Simulation summary

[r²SCAN] O_i at the Σ17 (1 -5 5)/(-7 -1 1) asymmetric GB of bcc Mo, 61.9° misorientation, MLFF-screened site, rank 2 out of 60 counting from the most stable, areal solute concentration 0.71 atoms/nm² (remark: not checked against measurements): segregation energy from its most stable site in bulk Mo (negative if bound) = -2.47 eV
[HSE06-D3(BJ)//r2SCAN+rVV10] Si0.5Ge0.5(100)-2×1 surface with one chlorine atom bonded to each end of every dimer, reaction Ge2H6 → GeH2(GeH3)* + H*, lateral cell area: 1.22 nm² (remark: r2SCAN+rVV10 missed its lab check on barriers; one random arrangement of the alloy): transition-state energy (relative to the separated reactants) = 1.31 eV
[PBEsol ΔSCF on r2SCAN+rVV10 geometries] bare CoSi2(111), ending in a Si-Co-Si trilayer, S atom (bonded to 2 H, and to Co of the surface) of intact adsorbed H2S, coverage 0.91 per nm² (remark: not checked against measurements; at best metastable, as a reacted form is lower): core-level S 2p3/2 binding-energy shift (relative to S bonded to 2 H in gaseous H2S, after adding the adsorbate-free surface's work function) = -1.15 eV
[LAK on r2SCAN geometries] amorphous Ga2O3, Ga atom (neighbours O at 1.87, 1.93, 1.94, 1.95 and 1.96 Å; nearest metal Ga at 2.87 Å; 2.9 Å from the defect) at interstitial H (charge 0; as unbonded H; nearest metals Ga at 2.6 Å, Ga at 2.9 Å, Ga at 2.9 Å, Ga at 2.9 Å and Ga at 3.0 Å) (remark: a learned potential made the glass; the structure isn't a minimum in HSE06; this form is never the stable one in HSE06): net s spin on the atom (in its PAW sphere) = -0.001 electrons, net p spin on the atom (in its PAW sphere) = -0.001 electrons, net d spin on the atom (in its PAW sphere) = -0.001 electrons
[binary-encounter-Bethe (BEB) theory on Hartree-Fock orbitals with an ωB97M-V threshold] gaseous TaH3, name: tantalum trihydride (remark: not checked against measurements; Hartree-Fock's electronic state may differ from DFT's): electron-impact ionization rate coefficient (Maxwellian electrons, kT = 2 eV) = 5.6e-16 m³/s, electron-impact ionization rate coefficient (Maxwellian electrons, kT = 3 eV) = 3.3e-15 m³/s, electron-impact ionization rate coefficient (Maxwellian electrons, kT = 5 eV) = 1.7e-14 m³/s, electron-impact ionization rate coefficient (Maxwellian electrons, kT = 10 eV) = 6.8e-14 m³/s
[LDA] a 3-layer stack of GaS in AbbA CaaC AccA stacking, sites lettered from the bottom, anions in capitals (remark: not checked against measurements): spacing between the facing atomic planes of layers 1 and 2 (from the bottom) = 3.009 Å, spacing between the facing atomic planes of layers 2 and 3 (from the bottom) = 3.054 Å
[ωB97M-V/SMD//B3LYP-D4] CH3COOH(aq) + Si(NH2)3(NHSiH3)(aq) → Si(NH2)3(OC(O)(CH3))(aq) + SiH3(NH2)(aq), 1 M in pure H2O, no dissociation, no explicit solvent waters (remark: checked against only a few measurements): Gibbs energy of reaction at 25 °C = -27.1 kJ/mol, electronic energy of reaction = -20.6 kJ/mol
[r²SCAN] amorphous InGaZnO4 cooled from the melt at 270 K/ps, O atom (bonded to 3 In and 1 Zn; 2.89 Å from the defect) at an O vacancy holding one H (charge +1; as H on metal; the missing O was bonded to 2 In and 2 Zn; nearest metals In at 1.9 Å, In at 2.4 Å, Zn at 2.8 Å, Zn at 2.8 Å and Zn at 3.0 Å) (remark: not checked against measurements; a learned potential made the glass; without the cell's charged background, about 0.2 eV higher per unit of positive charge; with the core hole its sign may differ): initial-state O 1s binding-energy shift (relative to its element's mean in the defect-free film) = 0.06 eV, initial-state O 1s binding-energy shift (relative to the same atom without the defect) = 0.11 eV